Simulation summary

Calculations on PdC10N2H8Br2Cl2 (space group P-1) with r2SCAN+rVV10 yield a C45 of -7.4 GPa, a C46 of -4.5 GPa and a C56 of 4.4 GPa.
Calculations on TiTa2Nb (space group Fm-3m) with r²SCAN yield an average volume per atom of 17.9 Å^3/atom.
With r2SCAN+rVV10 shifted to the HSE06 gap, we obtain for CsBiMgTe3 (space group P2_1/m) a principal index of refraction at λ = 589 nm with vibration direction 12° from c of 3.04, a refractive index n at 31° from [100] (λ = 589 nm) of 3.48 and a n (E ∥ b, λ = 589 nm) of 3.92.
Calculations on AuIr(SO4)2 (space group C2/m) with r²SCAN yield a valence-band separation Ev1 − Ev2 of 0.47 eV.